Calculations on Sr2Mn2ZnP2O2 (I4/mmm) (double counting: following, kelvin: 600) with PBEsol+DMFT at 600 K, paramagnetic yield a paramagnetic DFT+DMFT gap of 0.7 eV, a maximum persistent local magnetic moment along one axis in the paramagnetic state (DMFT) of 4.4 Bohr magnetons and a largest instantaneous local magnetic moment along one axis from DMFT of 4.47 Bohr magnetons.

Calculations on Li2PdH4 (I4/mmm) with PBE yield an E_f of -0.3 eV/atom.

With r²SCAN, we obtain for Fr5Cu4O9 (Immm, #71) a maximum local moment m_max of 0.86 Bohr magnetons, a magnetisation μ0M of 0.00 T and a lowest energy among non-FM spin configurations, referenced to FM of -94 meV per magnetic atom.

With r2SCAN+U, we obtain for Na2MnSiO4 (Pc) (element: Na) an average binding energy of the Na atoms of 3.50 eV/atom, an average voltage for full Na extraction of 3.50 V, a volume change upon sodium uptake relative to the sodium-free structure of 23.3 %, an energy of the fully Na-extracted structure relative to competing phases of 339 meV per atom and an energy relative to competing phases after complete removal of sodium of 339 meV per atom.

Calculations on lithium aluminum oxide (P6_3mc, #186) with HSE06 yield a computed band gap of 8.4 eV.

With r2SCAN+rVV10, we obtain for Cs2PtN2 (Immm, #71) an E_f of -0.1 eV/atom.

Calculations on manganese ferrite (R3m, #160) with HSE06 yield a total magnetic moment per atom of 0.7 μ_B/atom. Measurements on MnFe2O4 (spinel, Fd-3m) find a saturation moment per atom of 0.714 μB (0 K).

With r2SCAN+rVV10, we obtain for antiperovskite Mg3SbN a ρ of 4.26 g/cm3, a formation energy ΔEcp relative to the most competing phases of -57 meV per atom and a cohesion energy of 3.39 eV/atom.

Calculations on RbMn2P2H (I4mm) with r²SCAN yield an E_f of -0.6 eV/atom.

With r²SCAN, we obtain for Na3RhF6 (P2_1/c, #14) a ρ of 3.80 g/cm3, a formation energy ΔEcp relative to the most competing phases of -55 meV per atom and a cohesion energy of 3.98 eV/atom.

Calculations on AgAuI4 (P2/c, #13) with PBE yield an E_f of -0.1 eV/atom.

With optB86b-vdW, we obtain for Cd(NH3)I2 (Cm) a total magnetic moment per atom of 0.0 μ_B/atom.

Calculations on LiTlCl4 (P-42c) with HSE06 yield a computed direct band gap of 3.81 eV, a ρ of 3.14 g/cm3 and a formation energy ΔEcp relative to the most competing phases of 5 meV per atom.

With r²SCAN, we obtain for vanadium(V) oxide (P2_1, #4) a total magnetic moment per atom of 0.0 μ_B/atom.

With r²SCAN, we obtain for SrMoF6 (I4/m, #87) a maximum local moment m_max of 1.08 Bohr magnetons, a magnetisation μ0M of 0.00 T and a lowest energy among non-FM spin configurations, referenced to FM of -1 meV per magnetic atom.

Calculations on MnFeVO5 (C2/c, #15) (transition: Néel) with r2SCAN+U fit to orders, Monte Carlo yield a Néel point from a spin-model fit to magnetic orders of 147 K.